Calculated properties

When Ga5 Mg3 (space group Cmcm) is calculated with r2SCAN meta-GGA, the heat of formation is -0.13 eV per atom.